Calculated properties

[DFT (PBE)] MnLi3 in P4/mmm: net moment = 0.00 μB per atom